Computed values

According to PBEsol, W₂Ir₃Ru₃ intermetallic (P3̄m1, No. 164) has a stiffness matrix element C33 of 735.6 GPa, a stiffness matrix element C44 of 197.8 GPa, a VRH Poisson's ratio of 0.249, a longitudinal sound speed in the polycrystalline material of 5.995 km s⁻¹, a transverse acoustic velocity v_T in polycrystalline form of 3.465 km s⁻¹ and a Debye temperature from elastic constants of 474.5 K.
According to PBEsol, the lanthanum copper oxide LaCu₂O₄ (I4₁/a, No. 88) has a crystal density of 6.621 g/cm3, an average nearest-neighbour interatomic distance of 1.966 Å, a lattice parameter a of 5.840 Å, a unit cell dimension c of 9.707 Å and a La-site bond length averaged over the 8 nearest neighbours of 2.499 Å.
According to r2SCAN, NiCo₆Ag intermetallic (P4/mmm, No. 123) (pressurized to 3 GPa) has a lattice parameter a of 3.600 Å, a unit cell dimension c of 7.084 Å, a crystal density of 9.409 g/cm3, an average nearest-neighbour interatomic distance of 2.473 Å, a shortest center-to-vertex distance in the Ag coordination polyhedron of 2.546 Å and a d_max from Ag to its first coordination shell of 2.604 Å.
According to r2SCAN, CoNi2InSb (P-6m2) has a mean atomic volume of 15 Å³ per atom.
At the HSE06+D3(BJ) level, C₅H₅NO₃ (P1̄, No. 2) (remark: doubtful) shows a m_e* of 2.88 m₀.
At the N12 level, the samarium copper germanide SmCuGe (P4/nmm, No. 129) (remark: not the ground state; doubtful: it includes the strain energy of another functional's geometry) shows an enthalpy of formation of -0.5 eV/atom.
According to PET-OMAD-S (machine-learned potential), C₈MoNb₄Si₃ (P3m1, No. 156) (-1.6% (0001) biaxial strain) has a mean atomic volume of 12 Å³ per atom.
At the HSE06 level, the lanthanum ruthenium lead silicide LaRuPbSi (P2₁/m, No. 11) shows a mean atomic volume of 22 Å³ per atom.